First-principles data

When an isolated neutral Na–Se atom pair (lowest-energy state found, with respect to the isolated atoms) is calculated with scalar-relativistic CCSD(T) (remark: not checked against measurements), the V(r = 0.2 Å) is 7181.2 eV, the V(r = 0.25 Å) is 4546.1 eV, the V(r = 0.3 Å) is 2980.5 eV, the V(r = 0.35 Å) is 2022.8 eV, the V(r = 0.4 Å) is 1417.2 eV and the V(r = 0.45 Å) is 1024.8 eV.
When one CO molecule in densified glassy SiO2 is calculated with r²SCAN on r²SCAN+rVV10 geometries (remark: not checked against measurements; the glass is a bond-switching model), the 5-cell median of the bottleneck energy on the easiest permeation path through the glass, relative to the permeant in vacuum is 2.16 eV and the median diffusion activation energy E_D (5 cells, maximum along the most favourable pathway through the glass, measured from the most stable site) is 1.96 eV.
When a free-standing 0.43 nm diameter [100] nanowire of RhSi [Pnma] (periodic Rh3Si3 cell of 6 atoms, current parallel to the wire, at 300 K) is calculated with r²SCAN (remark: not checked against measurements; partly reconstructed from the ideal cut), the Sharvin conductance is 1.00 G₀, the ballistic Landauer conductance per cross-sectional area G/A is 0.524 ×10¹⁵ S/m², the Sharvin conductance per unit area relative to the bulk value is 4.48 and the (σ/τ)/(σ/τ)_bulk at equal constant τ is 10.1.
When the gas-phase reaction Ru(cymene) + Si(OH)4 → RuH(OSi(OH)3)(cymene) (second reactant: a molecular model of a silanol, in a model with no Si-H; surface modeled: silica; cymene: p-cymene) is calculated with transition-state theory with Eckart tunneling on PW6B95-D3(BJ)//ωB97X-D3(BJ) (ωB97X-V for some structures) (remark: not checked against measurements; another of the model's groups binds in the highest saddle, which may lie too low; needs a change of spin, so may be far slower; overstated, as the saddle lies below the reactants), the common logarithm of the limiting high-pressure second-order rate constant in cm³/(molecule·s) at 100 °C via the singlet pathway is -12.4, the common logarithm of the limiting high-pressure second-order rate constant in cm³/(molecule·s) at 200 °C via the singlet pathway is -13.5, the common logarithm of the limiting high-pressure second-order rate constant in cm³/(molecule·s) at 300 °C via the singlet pathway is -14.1 and the common logarithm of the limiting high-pressure second-order rate constant in cm³/(molecule·s) at 400 °C via the singlet pathway is -14.5.